Simulation summary

NbTaGe2As6 (space group C2/m, no. 12)
functional: r²SCAN+rVV10
ΔEf: -0.31 eV/atom

PdNiF4 (space group P2_1, no. 4)
functional: r²SCAN+U
ΔEf: -1.83 eV/atom

ZrScCuS4 (space group Imma, no. 74)
functional: r2SCAN meta-GGA
ΔEf: -1.65 eV/atom

La2AlWN5 (space group Ima2)
functional: r²SCAN+rVV10
ΔEf: -1.40 eV/atom

Y2Si5 (space group P-62m, no. 189)
functional: r2SCAN meta-GGA
ΔEf: -0.41 eV/atom

Ga2Zn2MnP4 (space group P3m1, no. 156)
functional: r²SCAN+rVV10
ΔEf: -0.41 eV/atom

Nb3YC3 (space group P1, no. 1)
functional: GGA-PBEsol
ΔEf: -0.60 eV/atom

Ir3TiO8 (space group P2, no. 3)
functional: GGA-PBEsol
ΔEf: -1.34 eV/atom

AlMoTi4 (space group P3m1, no. 156)
functional: GGA-PBEsol
ΔEf: -0.15 eV/atom

Zn3SnSe5 (space group P21)
functional: r²SCAN+rVV10
ΔEf: -0.67 eV/atom

Li3WO5H (space group P1, no. 1)
functional: r2SCAN meta-GGA
ΔEf: -2.19 eV/atom

SnHfCoO6 (space group P-1, no. 2)
functional: r²SCAN+U+rVV10
ΔEf: -2.19 eV/atom

AgSbO3 (space group F-43m, no. 216)
functional: r²SCANh
ΔEf: -1.16 eV/atom

WCu11Y12O28 (space group P1, no. 1)
functional: r²SCAN+U
ΔEf: -2.67 eV/atom

TaNi2Si (space group Imm2, no. 44)
functional: r2SCAN meta-GGA
ΔEf: -0.53 eV/atom

Ir3BSb (space group I4/mmm, no. 139)
functional: r²SCAN+rVV10
ΔEf: 0.12 eV/atom

FeLaF6 (space group C2/m, no. 12)
functional: r²SCAN+U
ΔEf: -3.56 eV/atom

Zn3Cu2S4 (space group P2_1, no. 4)
functional: r²SCAN+rVV10
ΔEf: -0.69 eV/atom

Al2ZnNaN3 (space group P6_3/mmc, no. 194)
functional: r2SCAN meta-GGA
ΔEf: -0.89 eV/atom

Co2Te3 (space group R-3, no. 148)
functional: r²SCAN+rVV10
ΔEf: -0.14 eV/atom

Mg2Gd2O5 (space group P-3m1, no. 164)
functional: r2SCAN meta-GGA
ΔEf: -3.32 eV/atom

Sn5Si (space group C2/m, no. 12)
functional: r2SCAN meta-GGA
ΔEf: 0.07 eV/atom

Co3YB2 (space group P6/mmm, no. 191)
functional: r2SCAN meta-GGA
ΔEf: -0.40 eV/atom

Ni3GeS5 (space group R-3m)
functional: r²SCAN+rVV10
ΔEf: -0.46 eV/atom